DFT results

| crystal | case | theory | remark | result |
|---|---|---|---|---|
| P21/c monoclinic phase of Hf0.25Zr0.75O2 with Mg dopants at 6.25% of cation sites and charge-neutralizing O vacancies at 3.12% of sites | zero stress, one Zr23Hf7Mg2O62 special quasirandom structure (SQS) | DFT-LDA | not checked against measurements | energy above the polar orthorhombic phase (Pca2_1) -41.4 meV per formula unit |
| InGaZnO4 (amorphous, surface OH: 6.9 nm⁻²) | band of the Ga-O stretch of OH bonded to Ga (one mode per cell) at the reacting site after the step O-H* + O-ZnEt* → (O)2Zn* + C2H6 (earlier: ZnEt2 binds at O-H and loses Et as C2H6), 1.2 nm² supercell | GGA-PBEsol | not checked against measurements; one small patch, and a learned potential made the glass; the product may have lower forms; rough, from few k-points | integrated IR absorption intensity per cell, summed over both in-plane polarisations 280 km/mol |